1. Pt2Al3 (P-3m1), Zr substituting for Pt, 1 in 18: HSE06 (remark: doubtful: it includes the strain energy of another functional's geometry) substitution energy 4.82 eV
2. PtB (I4/mmm), (100) surface, 7.6 Å film: PET-MAD-S 1.6 (machine-learned potential) surface energy 2.16 J/m2